DFT results

## single rhodium atom on free-standing graphene with a C monovacancy under a 2% biaxial tensile strain
r²SCAN+rVV10 results
remark: not checked against measurements; leaving the opening costs more
barrier to pass through the sheet from where it lands: 2.86 eV